{"compound": "a-InGaZnO₄ (low density, 5.24 g/cc)", "system": "O atom (bonded to 2 In and 2 Ga; to 2 In and 1 Ga without the defect; 2.75 Å from the defect) at an O vacancy holding two H (charge 0; as two H on metals; the missing O was bonded to 1 In, 1 Ga and 1 Zn; nearest metals Ga at 1.7 Å, Zn at 1.8 Å, In at 2.7 Å, Zn at 2.8 Å and In at 3.5 Å)", "method": "HSE06 on r2SCAN geometries", "remark": "such values missed their lab check; a learned potential made the glass", "¹⁷O quadrupolar coupling constant C_Q [MHz]": 2.36}